Calculated properties

## orthorhombic lithium cyanide [Pnma, no. 62], +2.4% shear strain between [001] and [010]
HSE results
theoretical smallest direct gap: 7.401 eV
energy relative to the unstrained cell: 0.105 meV/atom
shear stress: 0.088 GPa

## alpha-Bi2SeO5, +4.5% biaxial strain in the (010) plane
rVV10 results
theoretical smallest direct gap: 2.938 eV

## trigonal InAlSbAs [P3m1, no. 156]
r²SCAN0 results
theoretical smallest direct gap: 1.507 eV

## monoclinic C2H4Bi4 [Cc, no. 9]
HSE06+D3(BJ) results
theoretical smallest direct gap: 1.014 eV
hole mass (harmonic mean over directions): 0.957 m_e

## rhombohedral Al5B2P2As5 [R3m, no. 160], +1% biaxial strain in the (0001) plane
HSE results
theoretical smallest direct gap: 1.064 eV

## triclinic In3Ga3NP4As [P1, no. 1]
HSE results
theoretical smallest direct gap: 1.057 eV

## orthorhombic lead tetroxide [Pbam, no. 55], -0.5% biaxial strain in the (001) plane
r²SCAN+rVV10 results
theoretical smallest direct gap: 1.855 eV

## triclinic In2GaBNP3 [P1, no. 1]
GGA-PBEsol results
theoretical smallest direct gap: 0.240 eV

## monoclinic Pb2SnZnS4 [Pm, no. 6]
r²SCANh results
theoretical smallest direct gap: 2.550 eV

## monoclinic MgIn2Se2Te2 [C2, no. 5], -3.6% biaxial strain in the (001) plane, other dimensions held
GW (G0W0@HSE06) results
theoretical smallest direct gap: 2.225 eV

## C10F8 [P21/c]
HSE06+D3 results
theoretical smallest direct gap: 4.082 eV

## tetragonal K2ZnCdAs2 [P-4m2, no. 115]
M11-L results
theoretical smallest direct gap: 0.668 eV

## AsSI [P-1]
DD-r²SCANH results
theoretical smallest direct gap: 2.231 eV

## monoclinic TiSn3S6Se2 [C2, no. 5]
r²SCAN results
theoretical smallest direct gap: 0.512 eV

## trigonal Hf3Zr2SSe9 [P3m1, no. 156]
DFT-LDA results
theoretical smallest direct gap: 0.956 eV

## monoclinic Ge2TeS3 [C2, no. 5], +1% uniaxial strain along [010]
HSEsol results
theoretical smallest direct gap: 2.704 eV
median energy of the optical transitions: 5.966 eV